DFT results

* clean (110) surface of tungsten, NH3 adsorbed on a full inhibitor layer of aniline (bound by aniline → C6H6N* + ½ H2; 2.7 per nm²), 1.48 nm² of surface per supercell: r²SCAN+rVV10 (remark: includes a rearrangement of the surface) closest N···W contact, N of the molecule to W of the surface 2.32 Å, sum of the Bader net atomic charges over the adsorbed molecule 0.04 e